| formula | system | functional | remark | C_Q(²H) [MHz] | EFG asymmetry parameter η |
|---|---|---|---|---|---|
| amorphous-phase InGaZnO4 | H atom (of a hydroxyl; nearest O at 0.982 and 1.84 Å; its O has Ga at 1.92 Å (which has 4 O), In at 2.21 Å (6 O), Zn at 2.29 Å (5 O)) at interstitial H (charge +1; as a hydroxyl; nearest metals Zn at 2.2 Å, Ga at 2.3 Å, In at 2.4 Å, In at 2.6 Å and Zn at 2.7 Å) | DFT (r2SCAN) | such values missed their lab check, which had only other elements; a learned potential made the glass | 0.238 | 0.07 |